DFT results

Calculations on rhombohedral cobalt metatitanate (CoTiO<sub>3</sub>) in R-3 with GGA-PBEsol yield a formation energy from the elements of -2.14 eV per atom. When it is measured, the formation enthalpy is -1207.5 kJ/mol (trigonal, 298 K).
With r²SCAN, we obtain for monoclinic ScRhAu<sub>4</sub> in C2/m a formation energy from the elements of -0.42 eV per atom.
With optB88-vdW, we obtain for orthorhombic FeBi<sub>2</sub> in Pnnm (remark: doubtful: it includes the strain energy of another functional's geometry) a formation energy from the elements of 0.36 eV per atom.
With r2SCAN+SOC, we obtain for tetragonal AgCu<sub>2</sub>VSe<sub>4</sub> in P-42m a formation energy from the elements of -0.52 eV per atom.